Calculated properties

rev-vdW-DF2 gives AlH3(N(CH3)3)/Rh(111) precovered with Al at a density of 11.9 nm⁻² (1.01 nm² cell) (remark: this method missed its lab check on clean surfaces; it may split as it lands; the search may have missed a lower arrangement of the layer) a shift in adsorption energy vs. the clean surface (positive if weaker) of 2.30 eV. RPBE//rev-vdW-DF2 gives chd adsorbed on Ir(111) precovered with 1.9 (MeCp) per nm² (1.61 nm² cell, chd: 1,3-cyclohexadiene) (remark: the same calculation in rev-vdW-DF2 missed its lab check on clean surfaces; the clean surface's cell may differ in width) a shift in adsorption energy vs. the clean surface (positive if weaker) of 0.71 eV. rev-vdW-DF2 gives Al(CH3)3 adsorbed on Al/Sc-terminated Al3Sc(111) precovered with 5.2 I per nm² (1.16 nm² cell) (remark: this method missed its lab check on clean surfaces; it binds differently on the clean surface) a shift in adsorption energy vs. the clean surface (positive if weaker) of 0.50 eV. RPBE//rev-vdW-DF2 gives (CH3)2NNH2 adsorbed on Ru(0001) precovered with 2.5 acac per nm² (1.59 nm² cell, acac: acetylacetonate) (remark: the same calculation in rev-vdW-DF2 missed its lab check on clean surfaces; the clean surface's cell may differ in width) a shift in adsorption energy vs. the clean surface (positive if weaker) of 0.55 eV. rev-vdW-DF2 gives SiHI2 adsorbed on Si-terminated tetragonal MoSi2(112) precovered with 5.6 I per nm² (1.24 nm² cell) (remark: this method missed its lab check on clean surfaces; the surface itself rearranges; the layer rearranges into a higher form than its reference, and a lower one may exist; an adsorbed state may be short-lived; the search may have missed a lower arrangement of the layer) a shift in adsorption energy vs. the clean surface (positive if weaker) of 1.22 eV. rev-vdW-DF2 gives Co(CO)3(NO) adsorbed on Si-terminated CoSi2(111) precovered with 5.4 CH3 per nm² (1.12 nm² cell) (remark: this method missed its lab check on clean surfaces; the surface itself rearranges; it binds differently on the clean surface) a shift in adsorption energy vs. the clean surface (positive if weaker) of -0.61 eV. r2SCAN+rVV10//rev-vdW-DF2 gives MoOF4 adsorbed on Mo(110) precovered with 14.3 Zn per nm² (1.12 nm² cell) (remark: the same calculation in rev-vdW-DF2 missed its lab check on clean surfaces; it may split as it lands; it binds differently on the clean surface) a shift in adsorption energy vs. the clean surface (positive if weaker) of 2.24 eV. rev-vdW-DF2 gives SiH3SiH2SiH2 on Co/Si-terminated CoSi(100) in the presence of preadsorbed PF3 (4.3 × 10¹⁴ cm⁻²) (1.17 nm² cell) (remark: this method missed its lab check on clean surfaces; an adsorbed state may be short-lived; an adsorbate has partly split) a shift in adsorption energy vs. the clean surface (positive if weaker) of 2.62 eV. optB88-vdW//rev-vdW-DF2 predicts that SiH3N(CH3)2 on CH3O-covered, Si-terminated TaSi2(10-12) (CH3O coverage 7.9 nm⁻²) (1.53 nm² cell) (remark: the same calculation in rev-vdW-DF2 missed its lab check on clean surfaces; the surface itself rearranges; the layer rearranges into a lower form than its reference; an adsorbed state may be short-lived; it may split as it lands; the layer has a lower arrangement that the search missed; the search may have missed a lower arrangement of the layer; may include a further rebuilding of the surface; it binds differently on the clean surface) has a shift in adsorption energy vs. the clean surface (positive if weaker) of 0.99 eV. r2SCAN+rVV10//rev-vdW-DF2 predicts that SiH2CH3 adsorbed on the Cl-precovered (8.0 nm⁻²), Si-terminated (112) surface of tetragonal WSi2 (1.24 nm² cell) (remark: the same calculation in rev-vdW-DF2 missed its lab check on clean surfaces; the surface itself rearranges; the layer rearranges into a higher form than its reference, and a lower one may exist; an adsorbed state may be short-lived; the layer has a lower arrangement that the search missed; may include a further rebuilding of the surface) has a shift in adsorption energy vs. the clean surface (positive if weaker) of 0.75 eV.